Relaxed structures from a DFT study of interstitial O near the interface of amorphous HfO2 on amorphous InGa3Zn2O8

They can include metastable forms and reference structures, such as a clean host or a free molecule. Learned potentials proposed many of the starting structures, and made any amorphous part.

A periodic cell (Ga30Hf40In10O161Zn20, charge -2), relaxed in r2SCAN:
261
Lattice="11 0 0 0 11 0 0 0 25.96" pbc="T T T"
O 6.264 8.381 0.024
Ga 0.9 4.833 0.154
O 0.643 1.319 0.38
Ga 1.813 9.355 0.542
O 4.291 10.983 0.683
O 4.529 5.734 0.77
O 10.283 5.833 0.94
O 0.474 8.109 0.862
O 3.438 8.444 0.921
Zn 4.792 1.883 0.985
In 9.779 2.433 1.1
O 7.715 9.95 1.298
Zn 7.306 0.836 1.677
O 1.837 5.506 1.657
O 7.191 5.842 1.702
Zn 7.087 7.963 1.774
In 9.807 9.79 1.794
O 1.092 10.369 1.95
Ga 1.431 1.282 2.118
O 6.237 2.612 2.148
Zn 5.711 4.561 2.055
Ga 4.508 9.758 2.094
O 3.182 2.021 2.186
Ga 0.516 6.768 2.253
O 9.015 7.765 2.343
O 0.619 3.023 2.389
O 9.368 0.84 2.466
Ga 8.904 5.613 2.519
In 3.477 6.751 2.467
O 8.935 3.721 2.567
Zn 2.633 3.835 2.696
O 5.239 8.066 2.864
O 5.787 0.047 2.967
O 1.723 7.837 3.156
O 4.242 4.884 3.386
O 3.374 10.144 3.507
Zn 7.571 2.856 3.614
O 10.6 5.802 3.554
Zn 4.073 0.999 3.708
Ga 1.524 9.648 3.73
Ga 0.154 4.065 3.875
O 10.325 9.623 3.96
O 1.191 0.749 4.071
O 8.187 6.038 4.289
Ga 6.761 10.642 4.45
In 10.098 0.778 4.489
In 9.07 7.943 4.484
O 1.888 4.275 4.56
Ga 5.453 7.878 4.716
O 7.109 8.879 4.696
O 8.026 0.971 4.916
O 3.471 6.892 4.882
O 10.238 2.957 5.021
O 6.612 3.546 5.09
Ga 3.456 5.044 5.163
O 3.684 1.974 5.262
Ga 7.218 5.18 5.54
O 1.623 9.306 5.591
O 5.895 6.424 5.712
O 5.86 0.241 5.942
In 1.909 1.235 6.019
Ga 2.762 8.016 6.136
Zn 5.057 2.915 6.16
O 4.581 8.683 6.339
O 9.741 7.897 6.447
O 10.812 0.315 6.54
Ga 7.44 1.113 6.743
Zn 0.028 9.303 6.696
Ga 10.438 3.404 6.788
O 4.067 4.533 6.84
Ga 4.751 10.376 7.098
O 1.05 2.653 7.291
O 7.934 5.188 7.264
O 10.536 5.151 7.277
Zn 5.659 7.211 7.415
O 3.037 10.997 7.385
O 9.068 2.319 7.533
O 6.295 2.323 7.553
Ga 9.102 6.625 7.618
O 2.034 7.437 7.717
O 8.297 10.742 7.731
Ga 9.898 0.629 8.169
O 7.399 7.651 8.209
Zn 0.912 5.883 8.299
O 0.409 9.803 8.645
O 5.782 10.416 8.595
In 7.672 3.606 8.664
Ga 4.169 4.673 8.787
Ga 7.436 9.421 8.847
O 4.532 6.667 8.879
Ga 2.207 10.335 8.906
Zn 1.744 2.684 9.009
O 3.75 2.874 9.138
Zn 5.43 1.542 9.157
O 10.188 6.9 9.196
Ga 2.839 7.392 9.469
O 5.984 4.63 9.573
O 2.362 5.465 9.593
O 3.461 9.184 9.618
O 1.931 0.798 9.931
O 9.876 0.991 9.98
O 7.155 2.034 10.049
Ga 10.716 8.703 10.013
O 8.927 9.304 10.093
In 6.272 6.647 10.218
O 8.823 4.173 10.417
O 6.405 8.844 10.48
O 1.33 7.829 10.595
O 1.087 3.17 10.723
Ga 9.516 5.881 10.659
Ga 4.861 9.914 10.72
O 4.793 0.737 10.755
Ga 8.307 0.952 11.008
Zn 0.467 0.482 11.093
In 3.269 2.025 11.219
O 8.108 6.865 11.168
Zn 7.112 3.457 11.51
Ga 1.782 4.798 11.453
O 3.506 4.057 11.689
O 10.922 5.368 11.681
Ga 7.946 8.792 11.687
O 0.062 9.606 11.79
O 4.986 6.778 11.861
In 10.173 3.215 12.056
O 7.755 10.658 12.186
O 8.244 2.131 12.482
Ga 4.633 5.16 12.55
Ga 1.122 8.06 12.502
O 4.614 9.528 12.476
O 10.834 1.316 12.688
O 2.07 6.332 12.819
O 2.681 0.951 12.888
O 6.177 4.231 12.898
Zn 5.679 8.109 13.233
O 1.176 3.741 13.265
O 10.566 7.452 13.431
O 7.595 8.22 13.392
Zn 10.263 10.396 13.369
Zn 3.396 10.277 13.673
O 9.56 4.331 13.792
Hf 0.196 5.556 13.892
O 2.125 8.681 14.004
Hf 7.358 0.776 14.089
Hf 1.378 1.915 14.073
O 4.285 5.303 14.4
O 5.617 1.988 14.468
Zn 8.886 7.417 14.603
O 8.896 10.627 14.714
Hf 3.138 7.009 14.75
O 0.514 10.903 14.825
Hf 5.726 3.985 14.954
O 4.888 8.003 14.986
O 8.313 2.075 15.341
O 6.1 10.657 15.326
O 10.94 2.489 15.427
O 1.634 5.713 15.355
O 2.737 2.335 15.535
O 3.297 10.636 15.601
O 7.248 4.96 15.688
O 10.072 5.931 15.671
Hf 9.25 3.927 15.845
Hf 9.949 0.81 16.061
Hf 4.601 1.156 16.089
O 7.893 7.754 16.259
Hf 1.546 9.779 16.285
Hf 6.129 8.885 16.487
O 2.636 7.693 16.622
O 5.061 3.344 16.718
O 10.998 8.191 16.751
O 0.9 0.695 17.111
O 0.017 4.127 17.1
Hf 0.735 6.261 17.087
Hf 1.588 2.71 17.218
O 5.436 7.169 17.503
O 9.803 10.391 17.53
O 5.884 1.11 17.64
O 8.527 4.36 17.7
Hf 6.995 5.766 17.718
O 9.535 1.96 17.791
Hf 9.151 8.481 17.792
O 3.339 1.772 18.011
O 7.431 9.603 17.961
O 4.953 9.661 18.019
O 2.148 4.698 18.139
O 2.315 9.838 18.094
Hf 3.669 8.085 18.433
Hf 5.222 2.795 18.742
O 8.226 6.878 18.794
O 10.746 5.801 18.912
Hf 10.092 3.728 18.951
O 1.659 7.473 19.046
Hf 10.159 0.574 19.136
O 0.762 2.178 19.12
O 5.974 4.723 19.075
Hf 6.462 10.909 19.237
Hf 2.774 0.366 19.427
O 10.155 8.397 19.582
O 3.867 6.462 19.692
O 6.907 2.09 19.752
Hf 1.797 5.597 19.921
O 4.674 0.898 20.054
O 0.788 10.789 20.135
O 8.444 10.815 20.095
O 3.349 9.412 20.207
O 8.785 4.567 20.265
O 4.236 3.417 20.439
O 9.685 2.133 20.535
Hf 9.504 6.478 20.504
Hf 0.961 8.766 20.533
O 0.539 4.136 20.623
O 6.202 9.731 20.944
Hf 4.764 5.301 21.118
O 2.414 1.563 21.18
Hf 7.71 3.14 21.249
O 0.414 6.835 21.342
Hf 0.573 2.293 21.403
O 8.113 7.677 21.37
O 2.713 5.581 21.761
Hf 8.16 9.638 21.772
O 6.674 4.88 21.858
Hf 4.449 9.018 21.912
O 10.328 9.454 21.945
Hf 4.265 1.989 22.002
O 5.324 7.139 22.03
O 2.323 8.437 22.186
O 6.282 2.113 22.512
O 9.144 5.69 22.551
O 4.316 10.945 22.564
O 4.285 3.94 22.9
Hf 7.231 6.65 22.935
O 8.731 2.73 22.985
O 0.531 3.395 23.137
Hf 1.669 6.761 23.062
O 0.458 0.906 23.186
O 7.116 8.729 23.437
O 8.693 10.723 23.484
Hf 10.701 10.145 23.739
Hf 9.744 4.28 23.818
O 3.222 1.697 24.044
O 0.384 8.206 24.01
O 4.266 8.899 24.059
Hf 7.146 2.219 24.416
O 3.113 6.319 24.439
O 0.321 5.776 24.503
O 5.8 5.933 24.474
Hf 1.304 2.125 24.63
Hf 3.968 10.848 24.575
O 6.12 0.307 24.741
Hf 4.157 4.451 24.762
O 8.407 6.784 24.774
O 8.063 3.993 25.003
O 1.941 10.319 24.962
Hf 7.508 9.889 25.102
O 5.458 3.01 25.427
Hf 10.2 7.342 25.379
Hf 4.63 7.418 25.374
O 10.705 3.481 25.529
O 2.354 3.787 25.473
O 9.621 9.429 25.506
Zn 7.258 5.524 25.791
O 8.253 1.352 25.911

A periodic cell (Ga30Hf40In10O161Zn20, charge -2), relaxed in r2SCAN:
261
Lattice="11 0 0 0 11 0 0 0 25.96" pbc="T T T"
O 6.242 8.409 0.026
Ga 0.894 4.838 0.148
O 0.634 1.325 0.385
Ga 1.803 9.366 0.541
O 4.284 10.989 0.683
O 4.516 5.742 0.776
O 10.276 5.841 0.933
O 0.458 8.122 0.862
O 3.424 8.451 0.925
Zn 4.786 1.886 0.985
In 9.773 2.44 1.096
O 7.718 9.955 1.294
Zn 7.302 0.839 1.675
O 1.827 5.511 1.654
O 7.182 5.848 1.701
Zn 7.08 7.97 1.764
In 9.804 9.794 1.792
O 1.084 10.375 1.953
Ga 1.424 1.288 2.121
O 6.229 2.616 2.148
Zn 5.702 4.566 2.052
Ga 4.501 9.76 2.093
O 3.174 2.025 2.187
Ga 0.506 6.771 2.248
O 9.005 7.767 2.346
O 0.611 3.027 2.392
O 9.362 0.846 2.465
Ga 8.895 5.619 2.518
In 3.467 6.754 2.471
O 8.926 3.728 2.563
Zn 2.623 3.839 2.694
O 5.232 8.069 2.864
O 5.783 0.047 2.966
O 1.712 7.84 3.155
O 4.235 4.882 3.386
O 3.368 10.148 3.507
Zn 7.564 2.863 3.61
O 10.592 5.805 3.551
Zn 4.069 1.002 3.706
Ga 1.518 9.65 3.73
Ga 0.146 4.069 3.876
O 10.317 9.625 3.963
O 1.183 0.751 4.073
O 8.18 6.036 4.292
Ga 6.754 10.64 4.449
In 10.091 0.78 4.489
In 9.063 7.942 4.485
O 1.88 4.276 4.561
Ga 5.449 7.875 4.715
O 7.103 8.877 4.698
O 8.02 0.965 4.92
O 3.465 6.888 4.879
O 10.227 2.959 5.021
O 6.611 3.54 5.096
Ga 3.453 5.038 5.163
O 3.682 1.977 5.261
Ga 7.213 5.176 5.545
O 1.616 9.303 5.591
O 5.888 6.419 5.711
O 5.853 0.236 5.944
In 1.905 1.237 6.016
Ga 2.755 8.011 6.132
Zn 5.056 2.909 6.167
O 4.574 8.678 6.34
O 9.736 7.89 6.447
O 10.806 0.316 6.545
Ga 7.433 1.106 6.743
Zn 0.015 9.305 6.688
Ga 10.431 3.399 6.79
O 4.064 4.529 6.841
Ga 4.742 10.371 7.098
O 1.048 2.655 7.288
O 10.528 5.145 7.28
O 7.928 5.18 7.27
Zn 5.652 7.204 7.416
O 3.029 10.995 7.38
O 9.067 2.315 7.543
O 6.294 2.314 7.56
Ga 9.097 6.62 7.62
O 2.029 7.423 7.712
O 8.291 10.739 7.734
Ga 9.891 0.625 8.177
O 7.395 7.646 8.2
Zn 0.91 5.872 8.297
O 0.395 9.794 8.643
O 5.774 10.411 8.596
In 7.669 3.597 8.672
Ga 4.169 4.66 8.79
Ga 7.427 9.413 8.841
O 4.531 6.656 8.882
Ga 2.194 10.321 8.893
Zn 1.748 2.668 9.002
O 3.751 2.858 9.131
Zn 5.429 1.536 9.168
O 10.186 6.891 9.199
Ga 2.836 7.38 9.461
O 5.983 4.618 9.574
O 2.364 5.45 9.59
O 3.455 9.172 9.595
O 1.923 0.777 9.929
O 9.866 0.988 9.993
Ga 10.703 8.689 10.009
O 7.147 2.036 10.068
O 8.917 9.306 10.09
In 6.273 6.63 10.219
O 8.825 4.157 10.431
O 6.395 8.826 10.47
O 1.326 7.818 10.588
O 1.119 3.145 10.729
Ga 9.525 5.866 10.669
Ga 4.851 9.897 10.705
O 4.79 0.72 10.764
Ga 8.29 0.94 11.017
Zn 0.459 0.457 11.091
In 3.258 2.007 11.214
O 8.115 6.855 11.156
Zn 7.14 3.462 11.536
Ga 1.809 4.785 11.451
O 3.531 4.035 11.682
O 10.938 5.329 11.672
Ga 7.934 8.793 11.678
O 0.045 9.587 11.791
O 5.012 6.718 11.878
In 10.197 3.189 12.05
O 7.723 10.654 12.193
O 4.568 9.463 12.444
O 8.255 2.111 12.502
Ga 1.11 8.027 12.489
Ga 4.663 5.103 12.578
O 10.868 1.305 12.7
O 2.074 6.301 12.812
O 2.705 0.927 12.896
O 6.192 4.166 12.957
Zn 5.673 8.082 13.218
O 1.217 3.714 13.272
O 10.557 7.404 13.403
O 7.585 8.205 13.37
Zn 10.259 10.401 13.368
Zn 3.351 10.217 13.635
O 9.597 4.294 13.789
Hf 0.216 5.523 13.891
O 2.097 8.635 13.994
Hf 7.36 0.807 14.118
Hf 1.418 1.901 14.088
O 4.293 5.282 14.421
Zn 8.89 7.39 14.56
O 5.615 2.026 14.69
O 8.886 10.661 14.705
Hf 3.135 6.984 14.751
O 0.507 10.878 14.829
Hf 5.763 4.031 15.046
O 4.891 7.967 14.978
O 6.08 10.625 15.3
O 8.343 2.093 15.352
O 1.646 5.681 15.363
O 0.003 2.484 15.456
O 2.811 2.307 15.552
O 7.35 5.021 15.628
O 3.262 10.533 15.57
O 10.096 5.923 15.666
Hf 9.246 3.955 15.855
Hf 9.968 0.815 16.065
Hf 4.55 0.98 16.127
O 7.937 7.857 16.175
Hf 1.494 9.732 16.303
Hf 6.141 8.848 16.454
O 2.639 7.672 16.625
O 0.002 8.173 16.759
O 5.342 3.866 16.997
O 0.922 0.677 17.108
O 0 4.122 17.119
Hf 0.741 6.245 17.094
Hf 1.584 2.711 17.213
O 5.463 7.17 17.529
O 9.799 10.374 17.513
O 5.888 1.198 17.619
O 8.478 4.29 17.726
O 9.561 1.941 17.8
Hf 6.885 5.619 17.777
Hf 9.11 8.455 17.776
O 4.914 9.73 17.907
O 3.38 1.79 17.975
O 7.401 9.581 17.98
O 2.148 4.687 18.13
O 2.297 9.822 18.098
Hf 3.671 8.098 18.431
O 8.201 6.821 18.734
Hf 5.226 2.836 18.794
O 10.747 5.788 18.917
Hf 10.09 3.712 18.964
O 1.664 7.462 19.04
Hf 10.152 0.546 19.138
O 0.807 2.155 19.11
Hf 6.449 10.935 19.215
Hf 2.759 0.382 19.408
O 6.038 4.745 19.369
O 10.137 8.383 19.57
O 3.87 6.463 19.691
O 6.9 2.092 19.766
Hf 1.809 5.586 19.924
O 4.662 0.906 20.038
O 0.784 10.774 20.129
O 8.429 10.82 20.077
O 3.376 9.422 20.182
O 8.805 4.564 20.294
O 9.703 2.119 20.524
O 4.173 3.422 20.453
Hf 9.487 6.489 20.486
Hf 0.948 8.752 20.515
O 0.56 4.114 20.614
O 6.188 9.744 20.913
Hf 4.785 5.308 21.14
O 2.408 1.521 21.188
Hf 7.679 3.173 21.261
O 0.407 6.829 21.332
Hf 0.576 2.278 21.402
O 8.087 7.68 21.354
O 2.71 5.593 21.766
Hf 8.14 9.642 21.758
Hf 4.447 9.024 21.902
O 10.306 9.452 21.93
Hf 4.246 1.99 22.012
O 6.68 4.878 21.964
O 5.324 7.148 22.031
O 2.317 8.444 22.16
O 6.265 2.116 22.514
O 9.153 5.726 22.569
O 4.324 10.946 22.565
O 4.277 3.941 22.91
O 8.72 2.741 22.97
Hf 7.235 6.666 22.954
O 0.531 3.39 23.132
Hf 1.666 6.771 23.053
O 0.448 0.906 23.186
O 7.095 8.752 23.425
O 8.681 10.73 23.47
Hf 10.682 10.147 23.724
Hf 9.748 4.282 23.803
O 3.215 1.695 24.038
O 0.38 8.216 24
O 4.247 8.899 24.055
Hf 7.136 2.234 24.415
O 3.101 6.326 24.442
O 0.317 5.781 24.498
O 5.791 5.951 24.489
Hf 1.299 2.122 24.633
Hf 3.965 10.848 24.575
O 6.114 0.319 24.745
Hf 4.149 4.463 24.768
O 8.386 6.825 24.795
O 8.068 4.005 24.996
O 1.937 10.332 24.964
Hf 7.503 9.9 25.097
O 5.454 3.022 25.431
Hf 4.617 7.429 25.379
Hf 10.197 7.351 25.372
O 10.701 3.485 25.521
O 2.349 3.786 25.473
O 9.617 9.441 25.495
Zn 7.257 5.527 25.791
O 8.245 1.363 25.906

A periodic cell (Ga30Hf40In10O161Zn20, charge -2), relaxed in r2SCAN:
261
Lattice="11 0 0 0 11 0 0 0 25.96" pbc="T T T"
O 6.309 8.37 0.033
Ga 0.902 4.866 0.177
O 0.625 1.315 0.366
Ga 1.829 9.332 0.549
O 4.282 10.985 0.674
O 4.526 5.751 0.756
O 0.596 7.994 0.792
O 3.467 8.45 0.921
Zn 4.76 1.89 0.97
O 10.283 5.832 0.952
In 9.729 2.443 1.081
O 7.695 9.946 1.361
Zn 7.274 0.847 1.724
O 1.836 5.493 1.698
O 7.187 5.859 1.712
Zn 7.09 7.955 1.803
In 9.782 9.819 1.837
O 1.03 10.341 1.926
Ga 1.391 1.281 2.114
O 6.211 2.612 2.14
Zn 5.702 4.569 2.064
Ga 4.506 9.764 2.091
O 3.149 2.014 2.171
Ga 0.503 6.761 2.271
O 9.058 7.771 2.344
O 0.581 3.014 2.387
O 9.342 0.867 2.477
Ga 8.899 5.602 2.525
In 3.467 6.759 2.463
O 8.895 3.716 2.557
Zn 2.622 3.827 2.69
O 5.234 8.073 2.869
O 5.763 0.052 2.984
O 1.694 7.85 3.163
O 4.234 4.88 3.373
O 3.339 10.153 3.473
Zn 7.548 2.855 3.62
O 10.586 5.784 3.568
Zn 4.041 1 3.698
Ga 1.495 9.662 3.724
Ga 0.152 4.052 3.885
O 10.295 9.643 3.987
O 1.168 0.746 4.053
O 8.161 6.045 4.281
In 10.076 0.795 4.505
In 9.065 7.938 4.493
Ga 6.745 10.642 4.463
O 1.885 4.253 4.557
Ga 5.452 7.882 4.717
O 7.108 8.879 4.688
O 8.006 0.972 4.932
O 3.455 6.886 4.853
O 10.212 2.957 5.026
O 6.571 3.556 5.069
Ga 3.451 5.038 5.147
O 3.663 1.963 5.258
Ga 7.193 5.178 5.535
O 1.609 9.326 5.579
O 5.877 6.428 5.713
O 5.844 0.229 5.952
In 1.887 1.237 6.019
Ga 2.742 8.021 6.091
Zn 5.041 2.897 6.158
O 4.557 8.681 6.32
O 10.809 0.323 6.541
O 9.734 7.884 6.451
Zn 0.011 9.303 6.682
Ga 7.431 1.088 6.769
Ga 10.399 3.393 6.801
O 4.058 4.529 6.815
Ga 4.726 10.367 7.104
O 1.025 2.662 7.293
O 10.493 5.149 7.252
O 7.908 5.166 7.251
Zn 5.631 7.203 7.421
O 3.013 10.994 7.382
O 6.281 2.309 7.545
O 9.056 2.3 7.565
Ga 9.062 6.611 7.614
O 1.992 7.44 7.661
O 8.305 10.728 7.752
Ga 9.91 0.608 8.194
Zn 0.866 5.9 8.248
O 7.389 7.636 8.187
O 0.358 9.809 8.638
O 5.785 10.393 8.577
In 7.628 3.604 8.68
Ga 4.139 4.661 8.755
Ga 7.409 9.396 8.849
O 4.493 6.673 8.873
Ga 2.175 10.337 8.901
Zn 1.721 2.663 9.01
O 3.719 2.859 9.098
Zn 5.404 1.543 9.152
O 10.128 6.88 9.204
Ga 2.809 7.398 9.396
O 5.931 4.64 9.508
O 2.324 5.435 9.501
O 3.424 9.179 9.592
O 1.886 0.794 9.925
O 9.87 0.988 10.02
Ga 10.661 8.671 9.984
O 7.094 2.068 10.068
O 8.877 9.33 10.127
In 6.27 6.607 10.208
O 8.726 4.191 10.43
O 6.347 8.768 10.445
O 1.292 7.751 10.509
O 4.711 0.689 10.686
Ga 9.478 5.855 10.7
Ga 4.842 9.881 10.726
O 1.127 3.139 10.771
Ga 8.227 0.912 10.932
Zn 0.465 0.437 11.122
In 3.259 2.041 11.2
O 8.093 6.879 11.206
Ga 1.804 4.864 11.329
Zn 7.227 3.491 11.637
O 3.489 4.082 11.611
O 10.91 5.253 11.643
Ga 7.857 8.823 11.704
O 0.087 9.546 11.713
O 5.12 6.644 11.931
O 7.372 10.703 12.015
In 10.333 3.031 12.112
O 8.377 2.058 12.42
Ga 1.103 7.963 12.418
O 4.542 9.411 12.449
Ga 4.685 5.029 12.568
O 2.017 6.25 12.724
O 2.92 1.018 12.942
O 0.127 1.191 12.859
O 6.001 3.835 13.01
Zn 5.668 8.053 13.251
Zn 10.409 10.296 13.337
O 10.534 7.382 13.355
O 7.595 8.276 13.441
O 1.144 3.634 13.452
O 9.545 4.183 13.714
Zn 3.355 10.221 13.652
Hf 0.165 5.472 13.817
O 2.139 8.607 13.849
Hf 7.252 0.837 13.935
Hf 1.681 1.884 14.243
O 8.844 10.831 14.223
O 4.159 5.298 14.344
Zn 8.867 7.42 14.636
Hf 3.114 7.036 14.718
O 5.587 1.888 14.883
O 4.911 7.928 15.011
O 0.143 10.331 15.088
O 6.039 10.514 15.101
Hf 5.277 3.827 15.164
O 8.377 2.019 15.323
O 1.558 5.785 15.289
O 2.856 10.877 15.449
O 3.063 2.798 15.517
O 7.042 4.825 15.519
O 9.931 5.835 15.527
Hf 8.85 3.969 15.665
O 0.581 1.728 15.923
Hf 9.662 0.452 16.072
Hf 4.611 0.607 16.255
O 7.81 7.425 16.365
Hf 6.303 8.892 16.389
Hf 1.269 9.478 16.463
O 8.371 9.943 16.491
O 2.576 7.811 16.567
O 10.801 7.94 16.805
O 10.866 3.942 16.92
Hf 0.46 6.026 16.966
O 5.265 3.989 17.137
Hf 1.788 2.885 17.182
O 4.704 9.793 17.306
O 8.389 4.265 17.641
O 5.399 7.242 17.57
O 10.605 10.315 17.642
O 5.983 1.12 17.737
Hf 6.808 5.71 17.682
Hf 8.988 8.506 17.823
O 9.464 1.688 17.878
O 3.474 1.786 17.919
O 2.046 4.805 17.943
O 2.256 10.085 18.056
Hf 3.678 8.171 18.346
O 7.061 9.338 18.411
O 1.016 1.78 18.756
Hf 5.321 2.838 18.821
Hf 9.97 3.575 18.8
O 8.188 6.783 18.778
O 10.716 5.733 18.869
O 1.678 7.628 19.088
Hf 10.241 0.454 19.262
Hf 6.553 0.005 19.421
Hf 2.747 0.5 19.426
O 6.071 4.825 19.389
O 3.799 6.422 19.575
O 10.056 8.421 19.614
Hf 1.776 5.675 19.838
O 6.997 2.154 19.851
O 3.713 9.456 20.011
O 4.705 0.979 20.084
O 8.834 4.477 20.192
O 8.5 10.807 20.159
O 0.713 3.964 20.315
O 0.896 10.747 20.301
O 4.217 3.445 20.426
Hf 9.426 6.434 20.412
O 9.869 2.107 20.497
Hf 0.835 8.74 20.569
Hf 4.764 5.354 21.045
O 2.402 1.661 21.2
O 6.273 9.904 21.193
Hf 7.685 3.28 21.345
O 0.372 6.76 21.303
O 8.113 7.68 21.386
Hf 0.592 2.393 21.497
O 2.674 5.596 21.685
Hf 4.463 9.062 21.859
Hf 8.203 9.626 21.881
Hf 4.25 2.034 22.018
O 6.628 4.894 21.97
O 5.35 7.191 21.981
O 10.327 9.481 22.015
O 2.344 8.432 22.062
O 9.096 5.589 22.425
O 6.26 2.141 22.549
O 4.185 10.976 22.546
O 4.239 3.973 22.893
Hf 7.257 6.642 22.929
O 8.718 2.795 23.03
Hf 1.689 6.763 23.019
O 0.461 0.956 23.247
O 0.478 3.505 23.151
O 7.308 8.663 23.574
O 8.726 10.769 23.564
Hf 10.738 10.181 23.808
Hf 9.657 4.398 23.925
O 0.384 8.209 23.974
O 4.308 8.916 24.039
O 3.196 1.729 24.094
Hf 7.129 2.18 24.432
O 3.142 6.353 24.387
O 0.355 5.795 24.504
O 5.825 5.95 24.482
Hf 3.932 10.856 24.559
O 6.084 0.288 24.708
Hf 1.282 2.198 24.659
O 8.559 6.457 24.701
Hf 4.159 4.473 24.756
O 1.92 10.275 24.953
O 8.068 3.876 25.167
Hf 7.524 9.951 25.179
O 5.444 3.008 25.413
Hf 4.659 7.443 25.362
Hf 10.234 7.351 25.377
O 2.357 3.838 25.488
O 10.71 3.505 25.554
O 9.644 9.398 25.564
Zn 7.225 5.467 25.814
O 8.219 1.233 25.919
